Computed values

SnHf₂SSe₅ [#156] was studied in rVV10, where its E_form equals -1.01 eV/atom.

AlGaAs₂ [#156] ((0001) biaxial strain, ε = +1.5%) was studied in r2SCAN (remark: without LO-TO splitting), where its maximum zone-center phonon frequency (no LO-TO splitting) equals 355 1/cm.